Computed values

amorphous GaZnO_x (Ga/Zn = 5/1), Ga atom (neighbours O at 1.86, 1.92, 1.92, 1.94 and 2.02 Å; nearest metal Ga at 2.82 Å; 4.04 Å from the defect) at interstitial H (charge 0; as H on metal; nearest metals Ga at 2.0 Å, Ga at 2.4 Å, Ga at 2.9 Å, Ga at 3.0 Å and Ga at 3.0 Å) | LAK on r²SCAN geometries (remark: a learned potential made the glass; this form is never the stable one in HSE06) | s-channel spin population in the atom's projector augmented-wave sphere: 0.001 electrons | n_p↑ − n_p↓ within the atomic PAW sphere: 0.002 electrons | d spin density integrated over the atom's PAW sphere: 0.001 electrons
non-crystalline In–Ga–Zn oxide with [In]:[Ga]:[Zn] = 1:1:2, O atom (neighbours Zn at 2.01 Å (which has 4 O), Zn at 2.07 Å (4 O), In at 2.10 Å (4 O), In at 2.11 Å (5 O); 3.06 Å from the defect) at an O vacancy (charge +1; the missing O was bonded to 1 In and 3 Zn; nearest metals Zn at 1.9 Å, In at 1.9 Å, Zn at 2.3 Å, Zn at 2.5 Å and Zn at 3.5 Å) | DFT (r2SCAN) (remark: a learned potential made the glass; this form is never the stable one in HSE06) | s-channel spin population in the atom's projector augmented-wave sphere: 0.006 electrons | n_p↑ − n_p↓ within the atomic PAW sphere: 0.072 electrons
amorphous GaZnO_x (Ga/Zn = 1/1), Zn atom (neighbours O at 1.92, 1.93, 1.97 and 2.02 Å; nearest metal Ga at 2.93 Å; 4.9 Å from the defect) at an O vacancy holding one H (charge 0; as H on metal; the missing O was bonded to 2 Ga and 1 Zn; nearest metals Ga at 1.9 Å, Ga at 1.9 Å, Zn at 2.0 Å, Ga at 3.6 Å and Ga at 3.6 Å) | DFT (r2SCAN) (remark: a learned potential made the glass; it may ionize in a larger cell; this form is never the stable one in HSE06) | s-channel spin population in the atom's projector augmented-wave sphere: 0.004 electrons | n_p↑ − n_p↓ within the atomic PAW sphere: 0.003 electrons | d spin density integrated over the atom's PAW sphere: 0.002 electrons
amorphous InGaZnO4, H atom (neighbours Ga at 1.55 Å (which has 2 O); nearest O at 1.77 and 2.83 Å) at an O vacancy holding one H (charge 0; as H on metal; the missing O was bonded to 1 In, 1 Ga and 1 Zn; nearest metals Ga at 1.6 Å, In at 1.8 Å, Ga at 2.6 Å, Ga at 3.5 Å and Ga at 3.6 Å) | HSE06 on r²SCAN geometries (remark: a learned potential made the glass; the structure isn't a minimum in HSE06; this form is never the stable one in HSE06) | s-channel spin population in the atom's projector augmented-wave sphere: 0.068 electrons
amorphous In-Ga oxide (In:Ga = 1:1), In atom (neighbours O at 2.03, 2.05, 2.13 and 2.17 Å; nearest metal Ga at 3.29 Å; 4.56 Å from the defect) at an O vacancy holding two H (charge +1; as H2; the missing O was bonded to 3 Ga; nearest metals Ga at 1.8 Å, Ga at 2.2 Å, Ga at 2.3 Å, Ga at 3.3 Å and In at 3.4 Å) | LAK on r²SCAN geometries (remark: a learned potential made the glass; it may ionize in a larger cell; this form is never the stable one in HSE06) | s-channel spin population in the atom's projector augmented-wave sphere: 0.002 electrons | n_p↑ − n_p↓ within the atomic PAW sphere: 0.000 electrons | d spin density integrated over the atom's PAW sphere: 0.000 electrons
non-crystalline In–Ga–Zn oxide with [In]:[Ga]:[Zn] = 10:1:1, O atom (neighbours In at 2.11 Å (which has 4 O), In at 2.18 Å (6 O), In at 2.24 Å (6 O), In at 2.49 Å (7 O); 3.71 Å from the defect) at an O vacancy (charge +1; the missing O was bonded to 4 In; nearest metals In at 2.2 Å, In at 2.3 Å, In at 2.4 Å and In at 2.7 Å) | LAK on r²SCAN geometries (remark: a learned potential made the glass; it may ionize in a larger cell; this form is never the stable one in HSE06) | s-channel spin population in the atom's projector augmented-wave sphere: 0.003 electrons | n_p↑ − n_p↓ within the atomic PAW sphere: 0.036 electrons
amorphous InZnO_x (In/Zn = 1/1), In atom (neighbours O at 2.15, 2.19, 2.21, 2.22, 2.36 and 2.40 Å; nearest metal In at 3.22 Å; 3.24 Å from the defect) at interstitial H (charge 0; as H on metal; nearest metals Zn at 1.7 Å, Zn at 1.9 Å, Zn at 2.5 Å, Zn at 3.1 Å and Zn at 3.1 Å) | LAK on r²SCAN geometries (remark: a learned potential made the glass; the structure isn't a minimum in HSE06; this form is never the stable one in HSE06) | s-channel spin population in the atom's projector augmented-wave sphere: -0.001 electrons | n_p↑ − n_p↓ within the atomic PAW sphere: -0.002 electrons | d spin density integrated over the atom's PAW sphere: 0.000 electrons
non-crystalline In–Ga–Zn oxide with [In]:[Ga]:[Zn] = 2:1:1, O atom (neighbours Ga at 2.08 Å (which has 4 O), In at 2.10 Å (5 O), In at 2.14 Å (5 O), In at 2.35 Å (6 O); 2.44 Å from the defect) at an O vacancy holding two H (charge +1; as two H on metals; the missing O was bonded to 1 In, 1 Ga and 1 Zn; nearest metals Zn at 1.7 Å, Ga at 2.0 Å, In at 2.3 Å, Ga at 2.8 Å and Zn at 3.6 Å) | LAK on r²SCAN geometries (remark: a learned potential made the glass; the structure isn't a minimum in HSE06; this form is never the stable one in HSE06) | s-channel spin population in the atom's projector augmented-wave sphere: 0.003 electrons | n_p↑ − n_p↓ within the atomic PAW sphere: 0.062 electrons
non-crystalline In–Ga–Zn oxide with [In]:[Ga]:[Zn] = 1:4:1, O atom (neighbours Ga at 1.87 Å (which has 5 O), Ga at 1.93 Å (4 O), In at 2.15 Å (6 O); 2.85 Å from the defect) at an O vacancy (charge +1; the missing O was bonded to 1 In, 2 Ga and 1 Zn; nearest metals Ga at 1.8 Å, In at 2.3 Å, Zn at 2.7 Å, Ga at 2.8 Å and Zn at 3.2 Å) | DFT (r2SCAN) (remark: a learned potential made the glass; this form is never the stable one in HSE06) | s-channel spin population in the atom's projector augmented-wave sphere: 0.008 electrons | n_p↑ − n_p↓ within the atomic PAW sphere: 0.042 electrons
amorphous GaZnO_x (Ga/Zn = 1/2), Zn atom (neighbours O at 2.01, 2.01 and 2.13 Å; nearest metal Ga at 2.68 Å; 3.33 Å from the defect) at an O vacancy holding one H (charge 0; as H on metal; the missing O was bonded to 2 Ga and 2 Zn; nearest metals Ga at 1.8 Å, Zn at 2.6 Å, Zn at 2.8 Å, Zn at 3.3 Å and Ga at 3.4 Å) | LAK on r²SCAN geometries (remark: a learned potential made the glass; this form is never the stable one in HSE06) | s-channel spin population in the atom's projector augmented-wave sphere: 0.058 electrons | n_p↑ − n_p↓ within the atomic PAW sphere: 0.053 electrons | d spin density integrated over the atom's PAW sphere: 0.010 electrons
amorphous In-Ga-Zn oxide (In:Ga:Zn = 2:1:2), O atom (neighbours Ga at 1.86 Å (which has 4 O), Zn at 2.11 Å (4 O), Zn at 2.30 Å (5 O), In at 2.39 Å (6 O); 2.46 Å from the defect) at interstitial H (charge 0; as H on metal; nearest metals Zn at 1.7 Å, Ga at 2.0 Å, In at 2.9 Å, In at 3.0 Å and Ga at 3.2 Å) | LAK on r²SCAN geometries (remark: a learned potential made the glass; the structure isn't a minimum in HSE06; this form is never the stable one in HSE06) | s-channel spin population in the atom's projector augmented-wave sphere: 0.005 electrons | n_p↑ − n_p↓ within the atomic PAW sphere: 0.145 electrons
non-crystalline In–Ga–Zn oxide with [In]:[Ga]:[Zn] = 1:1:4, Ga atom (neighbours O at 1.85, 1.85 and 1.87 Å; nearest metal Zn at 3.07 Å; 1.76 Å from the defect) with the most spin in its sphere at an O vacancy (charge +1; the missing O was bonded to 1 Ga and 2 Zn; nearest metals Ga at 1.8 Å, Zn at 2.0 Å, Zn at 2.3 Å, Zn at 3.1 Å and Zn at 3.1 Å) | HSE06 on r²SCAN geometries (remark: a learned potential made the glass; this form is never the stable one in HSE06) | s-channel spin population in the atom's projector augmented-wave sphere: 0.107 electrons | n_p↑ − n_p↓ within the atomic PAW sphere: 0.110 electrons | d spin density integrated over the atom's PAW sphere: 0.008 electrons
amorphous GaZnO_x (Ga/Zn = 1/5), Zn atom (neighbours O at 1.93, 1.95, 1.96 and 2.02 Å; nearest metal Ga at 2.93 Å; 2.79 Å from the defect) at an O vacancy (charge +1; the missing O was bonded to 1 Ga and 2 Zn; nearest metals Ga at 1.8 Å, Zn at 2.0 Å, Zn at 2.7 Å, Zn at 2.8 Å and Zn at 2.8 Å) | HSE06 on r²SCAN geometries (remark: a learned potential made the glass; this form is never the stable one in HSE06) | s-channel spin population in the atom's projector augmented-wave sphere: -0.002 electrons | n_p↑ − n_p↓ within the atomic PAW sphere: -0.002 electrons | d spin density integrated over the atom's PAW sphere: 0.002 electrons
non-crystalline In–Ga–Zn oxide with [In]:[Ga]:[Zn] = 1:2:1, In atom (neighbours O at 2.08, 2.11, 2.13, 2.15 and 2.19 Å; nearest metal Ga at 3.14 Å; 5.27 Å from the defect) at an O vacancy (charge +1; the missing O was bonded to 2 Ga and 1 Zn; nearest metals Zn at 1.8 Å, Ga at 1.9 Å, Ga at 2.3 Å, Ga at 2.9 Å and Ga at 3.6 Å) | HSE06 on r²SCAN geometries (remark: a learned potential made the glass; this form is never the stable one in HSE06) | s-channel spin population in the atom's projector augmented-wave sphere: 0.005 electrons | n_p↑ − n_p↓ within the atomic PAW sphere: 0.005 electrons | d spin density integrated over the atom's PAW sphere: 0.002 electrons
amorphous In-Ga-Zn oxide (In:Ga:Zn = 5:1:6), O atom (neighbours Ga at 1.86 Å (which has 3 O), Zn at 1.88 Å (3 O), Zn at 2.01 Å (4 O), In at 2.60 Å (6 O); 2.75 Å from the defect) at an O vacancy (charge +1; the missing O was bonded to 1 In, 1 Ga and 1 Zn; nearest metals Zn at 1.7 Å, Ga at 1.9 Å, In at 2.7 Å, Zn at 3.3 Å and Zn at 3.3 Å) | DFT (r2SCAN) (remark: a learned potential made the glass; it may ionize in a larger cell; this form is never the stable one in HSE06) | s-channel spin population in the atom's projector augmented-wave sphere: 0.004 electrons | n_p↑ − n_p↓ within the atomic PAW sphere: 0.047 electrons
non-crystalline In–Ga–Zn oxide with [In]:[Ga]:[Zn] = 3:2:1, In atom (neighbours O at 2.04, 2.06, 2.11, 2.22 and 2.36 Å; nearest metal Ga at 3.17 Å; 2.56 Å from the defect) at an O vacancy (charge +1; the missing O was bonded to 1 In, 1 Ga and 1 Zn; nearest metals Ga at 1.9 Å, Zn at 2.5 Å, In at 2.6 Å, In at 3.1 Å and Ga at 3.4 Å) | LAK on r²SCAN geometries (remark: a learned potential made the glass; it may ionize in a larger cell; this form is never the stable one in HSE06) | s-channel spin population in the atom's projector augmented-wave sphere: 0.003 electrons | n_p↑ − n_p↓ within the atomic PAW sphere: -0.001 electrons | d spin density integrated over the atom's PAW sphere: 0.000 electrons
amorphous InGaO_x (In/Ga = 1/2), In atom (neighbours O at 2.09, 2.11, 2.17 and 2.19 Å; H at 2.03 Å; nearest metal Ga at 2.90 Å; 1.8 Å from the defect) at an O vacancy holding one H (charge 0; as H on metal; the missing O was bonded to 2 In and 1 Ga; nearest metals In at 1.8 Å, Ga at 1.9 Å, In at 2.4 Å, Ga at 3.2 Å and Ga at 3.3 Å) | HSE06 on r²SCAN geometries (remark: a learned potential made the glass; it may ionize in a larger cell; this form is never the stable one in HSE06) | s-channel spin population in the atom's projector augmented-wave sphere: 0.023 electrons | n_p↑ − n_p↓ within the atomic PAW sphere: 0.025 electrons | d spin density integrated over the atom's PAW sphere: 0.014 electrons
amorphous In-Ga-Zn oxide (In:Ga:Zn = 2:3:1), In atom (neighbours O at 2.07, 2.09, 2.10, 2.14 and 2.39 Å; nearest metal Ga at 3.28 Å; 5.76 Å from the defect) at an O vacancy (charge +1; the missing O was bonded to 2 Ga and 1 Zn; nearest metals Ga at 1.8 Å, Zn at 2.1 Å, Ga at 2.2 Å, Zn at 2.8 Å and Ga at 3.2 Å) | LAK on r²SCAN geometries (remark: a learned potential made the glass; it may ionize in a larger cell; this form is never the stable one in HSE06) | s-channel spin population in the atom's projector augmented-wave sphere: 0.002 electrons | n_p↑ − n_p↓ within the atomic PAW sphere: 0.000 electrons | d spin density integrated over the atom's PAW sphere: 0.000 electrons
amorphous InZnO_x (In/Zn = 2/1), H atom (neighbours Zn at 1.73 Å (which has 3 O), In at 1.91 Å (5 O); nearest O at 2.60 and 2.62 Å; H at 2.18 Å) with the most spin in its sphere at an O vacancy holding two H (charge +1; as two H on metals; the missing O was bonded to 2 In and 2 Zn; nearest metals Zn at 2.1 Å, In at 2.3 Å, In at 2.5 Å, In at 3.0 Å and Zn at 3.3 Å) | HSE06 on r²SCAN geometries (remark: a learned potential made the glass; the structure isn't a minimum in HSE06; this form is never the stable one in HSE06) | s-channel spin population in the atom's projector augmented-wave sphere: 0.084 electrons
amorphous Ga-Zn oxide (Ga:Zn = 2:1), O atom (neighbours Zn at 1.95 Å (which has 4 O), Zn at 2.03 Å (4 O), Zn at 2.04 Å (3 O), Zn at 2.19 Å (5 O); 2.46 Å from the defect) with the most spin in its sphere at interstitial H (charge 0; as H on metal; nearest metals Zn at 1.7 Å, Zn at 1.8 Å, Zn at 2.1 Å, Ga at 3.3 Å and Ga at 3.5 Å) | HSE06 on r²SCAN geometries (remark: a learned potential made the glass; this form is never the stable one in HSE06) | s-channel spin population in the atom's projector augmented-wave sphere: 0.005 electrons | n_p↑ − n_p↓ within the atomic PAW sphere: 0.302 electrons
non-crystalline In–Ga–Zn oxide with [In]:[Ga]:[Zn] = 1:3:2, Ga atom (neighbours O at 1.80, 1.87 and 1.90 Å; H at 1.64 Å; nearest metal Ga at 2.98 Å; 1.64 Å from the defect) at an O vacancy holding one H (charge 0; as H on metal; the missing O was bonded to 3 Ga; nearest metals Ga at 1.8 Å, Ga at 1.8 Å, Ga at 2.0 Å, Ga at 3.5 Å and Zn at 3.5 Å) | DFT (r2SCAN) (remark: a learned potential made the glass; it may ionize in a larger cell; this form is never the stable one in HSE06) | s-channel spin population in the atom's projector augmented-wave sphere: 0.043 electrons | n_p↑ − n_p↓ within the atomic PAW sphere: 0.053 electrons | d spin density integrated over the atom's PAW sphere: 0.008 electrons
Ga2O3 in the amorphous state, H atom (no metal; nearest O at 2.23 and 2.35 Å) with the most spin in its sphere at interstitial H (charge 0; as unbonded H; nearest metals Ga at 2.4 Å, Ga at 2.7 Å, Ga at 2.8 Å, Ga at 2.9 Å and Ga at 3.0 Å) | DFT (r2SCAN) (remark: a learned potential made the glass; this form is never the stable one in HSE06) | s-channel spin population in the atom's projector augmented-wave sphere: 0.351 electrons
amorphous InGaO_x (In/Ga = 3/1), In atom (neighbours O at 2.09, 2.10, 2.13, 2.21 and 2.21 Å; nearest metal In at 3.24 Å; 2.32 Å from the defect) at an O vacancy (charge +1; the missing O was bonded to 3 In and 1 Ga; nearest metals Ga at 1.8 Å, In at 2.3 Å, In at 2.4 Å, In at 3.2 Å and In at 3.7 Å) | HSE06 on r²SCAN geometries (remark: a learned potential made the glass; it may ionize in a larger cell; this form is never the stable one in HSE06) | s-channel spin population in the atom's projector augmented-wave sphere: 0.007 electrons | n_p↑ − n_p↓ within the atomic PAW sphere: 0.006 electrons | d spin density integrated over the atom's PAW sphere: 0.004 electrons
amorphous In-Ga-Zn oxide (In:Ga:Zn = 3:1:2), Zn atom (neighbours O at 1.95, 1.96, 1.98 and 2.14 Å; H at 1.73 Å; nearest metal Ga at 2.88 Å; 1.73 Å from the defect) at interstitial H (charge 0; as H on metal; nearest metals Zn at 1.7 Å, In at 2.6 Å, In at 2.7 Å, Zn at 3.0 Å and Ga at 3.0 Å) | DFT (r2SCAN) (remark: a learned potential made the glass; the structure isn't a minimum in HSE06; this form is never the stable one in HSE06) | s-channel spin population in the atom's projector augmented-wave sphere: -0.009 electrons | n_p↑ − n_p↓ within the atomic PAW sphere: 0.018 electrons | d spin density integrated over the atom's PAW sphere: 0.076 electrons